When cubic LaAgZn$_{2}$ in F$\bar{4}$3m is calculated with r2SCAN, the imaginary dielectric function ε$_{2}$ (interband only) at 3 eV is 9.6 and the imaginary dielectric function ε$_{2}$ (interband only) at 5 eV is 7.1.